With r²SCAN+rVV10 on rescaled rev-vdW-DF2 geometries, we obtain for substitutional B at a top-layer Ni site of the Ni-terminated δ-Ni2Si(100) surface (shortest axis b, longest axis c) (remark: the same calculation in rev-vdW-DF2 missed its lab check on pure metals) a segregation energy E_seg with respect to the same type of site at a depth of 4.4 Å (negative if this site is favoured) of -2.04 eV.